When F substituting for O (next to 2 Ge and 1 Si) in GeSiO4 in Cmmm (1 in 16) is calculated with DFT-PBEsol, the unit-cell edge length a is 6.189 Å, the unit-cell edge length b is 6.178 Å, the c-axis length is 2.809 Å, the mean dopant–neighbour distance over the 3 closest atoms is 2.008 Å and the relative change in mean atomic volume is 3.865 %.
We ran rSCAN on 2H-WSSe (remark: doubtful: it includes the strain energy of another functional's geometry) and found that its formation energy per atom is -0.77 eV atom⁻¹.
We ran MACE-MPA-0 (machine-learned potential) on MgScSe$_{2}$I in I$\bar{4}$m2, #119 and found that its elastic modulus C$_{44}$ is 11.80 GPa, its Hill-averaged Poisson ratio is 0.346, its longitudinal sound velocity v$_{l}$ (polycrystalline) is 3.748 km/s, its polycrystalline transverse sound velocity is 1.817 km/s and its Debye temperature from elastic wave velocities is 195.0 K.
We ran r²SCAN+D4 on MgCdZn$_{3}$O$_{5}$ in R3m, #160 (remark: doubtful: it includes the strain energy of another functional's geometry) and found that its formation energy per atom is -1.80 eV atom⁻¹.
We ran DFT (LDA) on a (111)-oriented CaF2-type CoSi$_{2}$ surface (9.2 Å film) and found that its work function φ is 5.32 eV. In the lab, CoSi2 (Fm-3m) shows a work function of 4.55 eV (polycrystal).
We ran DFT-PBEsol on Tl$_{3}$AsO$_{4}$ in P6$_{3}$, #173 and found that its calculated largest gap near E$_{F}$ is 2.504 eV and its calculated E$_{gap}$ (HOMO-LUMO) is 2.504 eV.
When an isolated sheet of alpha-GeS (3 layers) is calculated with rev-vdW-DF2, the electron effective mass is 1.57 m0.
We ran DFT-PBEsol on ReFe3 in P63/mmc and found that its average volume per atom is 11.0 Å³/atom.